crystal & symmetry & method & remark & ΔE_mix vs. Cm In2Ga2AlSb5 and Cm In2Ga2AlAs5 [meV per atom] \\
\hline
In2Ga2AlSb2As3 & Cm, #8 & RPBE+D3 & doubtful: it includes the strain energy of another functional's geometry & 3.616 \\